First-principles data

With CCSD(T)-corrected RPA+rSE//r²SCAN+rVV10, we obtain for SiMe3(NMe2) adsorbed on bare α-quartz SiO2(0001), closed by siloxane bridges (non-dissociative adsorption, θ = 0.70 nm⁻²) (remark: not checked against measurements) an energy of adsorption, negative when adsorption is favorable of -0.43 eV.
With ωB97M-V//r²SCAN+rVV10, we obtain for Et2O adsorbed on hydroxylated α-Al2O3(0001), with 15.3 bridging OH per nm² (coverage 0.73 per nm², intact) (remark: not checked against measurements) an energy of adsorption, negative when adsorption is favorable of -0.70 eV.
Calculations on pyridine adsorbed on β-Si3N4(0001) with 6.0 F and 6.0 NH per nm² (non-dissociative adsorption, θ = 0.67 nm⁻²) with r²SCAN+rVV10 (remark: not checked against measurements) yield an energy of adsorption, negative when adsorption is favorable of -0.50 eV.
With HSE06-D3//r²SCAN+rVV10, we obtain for acetic acid adsorbed on bare Si(100), with buckled dimers (p(2×2)) (non-dissociative adsorption, θ = 0.85 nm⁻²) (remark: the same calculation in r2SCAN+rVV10 missed its lab check) an energy of adsorption, negative when adsorption is favorable of -1.49 eV.
With r²SCAN+rVV10, we obtain for (2,4-dimethylpentadienyl)(ethylcyclopentadienyl)ruthenium adsorbed on bare RuAl(110) (non-dissociative adsorption, θ = 1.00 nm⁻²) (remark: this method missed its lab check; partly dissociated, with a bond stretched by over 18%) an energy of adsorption, negative when adsorption is favorable of -2.90 eV.
Calculations on AlHCl$_{2}$* on Al/Sc-terminated Al$_{3}$Sc(111) with optB88-vdW//rev-vdW-DF2 (remark: the same calculation in rev-vdW-DF2 missed its lab check) yield an E$_{ad}$ (negative = bound) of -1.73 eV and an E$_{f}$ [reference phases: Al(s), HCl(g), H$_{2}$(g)] of -3.64 eV.
Calculations on H2S adsorbed on hydroxylated monoclinic HfO2(001), with 7.6 bridging OH per nm² (coverage 0.95 per nm², intact) with RPBE-D3//r²SCAN+rVV10 (remark: not checked against measurements) yield an energy of adsorption, negative when adsorption is favorable of -0.50 eV.
With HSE06-D3//r²SCAN+rVV10, we obtain for H2S adsorbed on bare NiO(100) (coverage 0.73 per nm², intact) (remark: not checked against measurements; no Hubbard U) an energy of adsorption, negative when adsorption is favorable of -0.61 eV.